Calculated properties

When a N_O-N_O pair in ZnGaInO₄ [P2/m, #10] (Ga and Zn ordered in rows, charge +3, spin 1/2, on the O site with 2 Ga and 2 Zn at a mean 1.99 Å and the O site with 1 Ga and 3 In at a mean 2.15 Å, about Cs symmetry, nucleus: In with 5 O at 2.09 to 2.19 Å, 2.96 Å from the atom with the most spin, mean of 2 alike) is calculated with r2SCAN on HSE06 geometries, the C_Q(¹¹⁵In) is 241 MHz and the N↑ − N↓ in the atom's Voronoi cell is 0.006 electrons.